Within PBE+D3(BJ), hexagonal Ca₃Hg₃AsP₂ (P-62m, #189) (remark: doubtful: it includes the strain energy of another functional's geometry) is found to have an excess enthalpy over a mechanical mixture of P-62m CaHgP and P-62m CaHgAs of 1.515 meV/atom.

A (100)-oriented surface of monoclinic NbWSi₄ (C2/m, #12) (12.0 Å film) was studied in PBEsol, where its mean density of states in a window of roughly ±0.2 eV centred on EF equals 0.506 states/eV per atom.

Within PBEsol, a (010)-oriented surface of monoclinic Hf₂V₂CN₃ (C2/m, #12) (6.1 Å film) is found to have a workfunction of 3.67 eV.

monoclinic ZrPtS₂Se₂ (Pm, #6) was studied in MS2, where its calculated minimum direct band gap equals 0.950 eV.

Within PBE, a neutral Ag vacancy in Sr2AgAuP2 (P-6m2) (24-atom cell, from the pure elements) is found to have a formation enthalpy of 0.47 eV.

Within PBE+D3(BJ), the (111) surface of L12 Ag3Mg (Pm-3m) (9.6 Å film) (remark: doubtful: it includes the strain energy of another functional's geometry) is found to have a surface energy σ of 1.31 J/m^2.

Within r2SCAN, a (11-20)-oriented surface of rhombohedral NiCu₃ (R-3m, #166) (6.2 Å film) (remark: doubtful: it includes the strain energy of another functional's geometry) is found to have a surface energy σ of 2.01 J/m^2.

The (100) surface of Zr4TiC5 (C2/m) (19.0 Å film) was studied in PBE, where its mean density of states in a window of roughly ±0.2 eV centred on EF equals 0.304 states/eV per atom.